First-principles data

Crystal; Symmetry; Case; Functional; Remark; Result
Al3Ti; I4/mmm; Al_Ti-V_Ti pair, Al3Ti-type structure; DFT (r2SCAN); not checked against measurements; "migration volume along c 5.6 Å³; attempt frequency ν* along the c axis (Vineyard) 380 THz; modulus of the saddle-point imaginary phonon frequency for c-axis migration 3.7 THz"
O vacancy in Pt(111)/m-HfO2(010)/Pt(111); -; monoclinic HfO2 region, 9.7 Å away from the last atomic plane of the electrode at interface 2, bonded to 3×Hf, 9.4×10¹³ cm⁻²; DFT (r2SCAN); one site in one model; "defect charge q for the Fermi level at that of the electrode 2 e; Bader charge transfer from defect to electrode, in electrons gained by the electrode 0.80; closest Hf-Hf approach across the vacancy 3.64 angstrom"